RPBE ΔSCF on r2SCAN+rVV10 geometries gives a surface Rh atom (bonded to 9 Rh, and to Cl of the adsorbate; 0.1 Å above the adsorbate-free surface's top heavy atom; one of 7 alike) beside the adsorbed product of the step WCl4* → WCl3* + Cl* (earlier: WCl5 dissociates at its bond to Cl) on adsorbate-free Rh(111) (surface coverage 1.01 nm⁻²) (remark: its lab check passed, but had no case like this; the product may have lower forms) a Rh 3d5/2 core-level binding energy relative to E_F (calibrated against one experimental peak) of 306.90 eV and a Rh 3d5/2 binding energy shift relative to the substrate peak of -0.32 eV.